## CdHg5Te6 (P31m)
DFT (PBEsol) results
heat of formation: -0.2 eV atom⁻¹

## ordered RbGaSe₁.₅S₀.₅ (P1, No. 1)
hybrid DFT (HSE06) results
heat of formation: -1.1 eV atom⁻¹